DFT results

Compound & Space group & Case & Method & M$_{tot}$ per cell [μB] & Maximum local spin moment [μB] \\
\hline
KFeO2 & I-42d & Ag substituting for K, 1 in 8 & r2SCAN meta-GGA & 0.000 & 3.644 \\